Calculated properties

Crystal	Space group	Method	Average distance between Pb and its 3 nearest neighbours [Å]
triclinic PbSn5O8	P-1, No. 2	r2SCAN+rVV10	2.174
triclinic Pb2SnO4	P1, No. 1	r2SCAN+rVV10	2.208